Calculated properties

r2SCAN meta-GGA gives the 12 In atoms in amorphous oxide of In and Ga in the atomic ratio 1:5 (defect-free, quenched sample 7) (remark: not checked against measurements; a learned potential made the glass) a standard deviation over atoms of the initial-state In 1s shift of 0.32 eV, a lowest initial-state In 1s binding-energy shift (relative to their mean) of -0.73 eV and a highest initial-state In 1s binding-energy shift (relative to their mean) of 0.31 eV.